Simulation summary

RbSb3Se5 (P21/c) | DFT (r2SCAN) | electronic permittivity by r2SCAN 9.28
ZrTi3N3 (R3m, No. 160) | DFT (r2SCAN) | density 5.69 g/cm³ | energy above competing phases 59 meV/atom | states at Fermi level 0.47 per eV per atom